Q: What does HSE06 hybrid DFT give for F on N's site next to a vacancy of Ga in wurtzite GaN (P63mc) (charge 0, spin 1/2, about C1 symmetry, nucleus: N with 3 Ga at 1.92 to 1.93 Å, with the most spin)?
A: The ¹⁴N Fermi contact hyperfine constant is 37.5 MHz, the b(¹⁴N) in A∥ = a + 2b is 38.5 MHz, the C_Q(¹⁴N) is 4.19 MHz, the quadrupolar asymmetry parameter η_Q is 0.05, the net unpaired spin inside the atomic Voronoi polyhedron is 0.848 electrons and the atomic s spin population ρ_s (PAW sphere) is 0.024 electrons.

Task: estimate the HSE06 hybrid DFT result for an oxygen dopant on a nitrogen site adjacent to a phosphorus dopant on a silicon site (O(N)–P(Si)) in β-trisilicon tetranitride (charge +1, spin 1/2, on the N site with 3 Si at a mean 1.73 Å, about Cs symmetry, nucleus: N with 1 P at 1.65 Å and 2 Si at 1.78 Å, 1.65 Å from the atom with the most spin) (remark: this charge is never the stable one).
Answer: ¹⁴N Fermi contact hyperfine constant 7.55 MHz, b(¹⁴N) in A∥ = a + 2b 7.78 MHz, C_Q(¹⁴N) -2.36 MHz, quadrupolar asymmetry parameter η_Q 0.64, net unpaired spin inside the atomic Voronoi polyhedron 0.131 electrons and atomic s spin population ρ_s (PAW sphere) 0.004 electrons

Task: estimate the HSE06 hybrid DFT result for a phosphorus dopant on an aluminum site (P(Al)) in aluminium nitride (charge -1, spin 1/2, about Cs symmetry, nucleus: N with 1 P at 1.77 Å and 3 Al at 1.88 to 1.95 Å, 1.77 Å from the atom with the most spin, mean of 2 alike) (remark: this charge is never the stable one).
Answer: ¹⁴N Fermi contact hyperfine constant 1.71 MHz, b(¹⁴N) in A∥ = a + 2b 2.49 MHz, C_Q(¹⁴N) 1.90 MHz, quadrupolar asymmetry parameter η_Q 0.08, net unpaired spin inside the atomic Voronoi polyhedron 0.052 electrons and atomic s spin population ρ_s (PAW sphere) 0.001 electrons